Simulation summary

We ran r2SCAN+U+rVV10 on CsPbMn2Cl8 (space group P-3) and found that its calculated energy band gap is 0.24 eV.

When Ga(SO4)F (space group No. 2) is calculated with DFT-HSE06, the calculated energy band gap is 6.57 eV.

When La2Al3Ge (space group No. 187) is calculated with DFT-r2SCAN, the calculated energy band gap is 0.00 eV.

When AgTe2 (space group No. 58) is calculated with DFT-HSE06, the calculated energy band gap is 0.00 eV.

We ran DFT-HSE06 on Mn2Ga2Si (space group No. 164) and found that its calculated energy band gap is 0.00 eV.

We ran DFT-HSE06 on GaTi4Te8 (space group No. 216) and found that its calculated energy band gap is 0.46 eV.

We ran DFT-r2SCAN on Ba8PdIn2 (space group No. 12) and found that its calculated energy band gap is 0.00 eV.

When diselenium pentoxide (space group No. 14) is calculated with GW (G0W0@r2SCAN), the calculated energy band gap is 5.75 eV.

We ran DFT-HSE06 on Ni5Pt (space group C2/m) and found that its calculated energy band gap is 0.00 eV.

We ran DFT-r2SCAN on CaVNiAs2 (space group No. 119) and found that its calculated energy band gap is 0.00 eV.

We ran DFT-HSE06 on Sb8S9 (space group R-3m) and found that its calculated energy band gap is 0.00 eV.

We ran DFT-HSE06 on AuSi (space group No. 12) and found that its calculated energy band gap is 0.00 eV.

When Rb3Cr(O2)4 (space group No. 121) is calculated with DFT-r2SCAN, the calculated energy band gap is 2.53 eV.

When Ca7Pd2Ag2 (space group No. 44) is calculated with DFT-r2SCAN, the calculated energy band gap is 0.00 eV.

We ran DFT-HSE06 on In2GeSe (space group No. 122) and found that its calculated energy band gap is 0.49 eV.

When PdCrIrO6 (space group No. 163) is calculated with DFT-HSE06, the calculated energy band gap is 0.00 eV.

We ran DFT-HSE06 on CaAgZnCl5 (space group No. 15) and found that its calculated energy band gap is 4.83 eV.

We ran DFT-HSE06 on Fr4Ag3F10 (space group I4/mmm) and found that its calculated energy band gap is 0.00 eV.

We ran DFT-HSE06 on Na2Ta2SeS3 (space group No. 156) and found that its calculated energy band gap is 0.99 eV.

When Y3InS (space group No. 63) is calculated with r2SCAN+rVV10, the calculated energy band gap is 0.00 eV.

When Hg2PdF8 (space group No. 12) is calculated with DFT-HSE06, the calculated energy band gap is 3.26 eV.

We ran r2SCAN+rVV10 on Mg(HSeO3)2·4H2O (space group No. 15) and found that its calculated energy band gap is 5.36 eV.

When BaMgMnF7 (space group No. 14) is calculated with DFT-HSE06, the calculated energy band gap is 3.60 eV.

We ran DFT-HSE06 on SnAsN (space group No. 14) and found that its calculated energy band gap is 0.00 eV.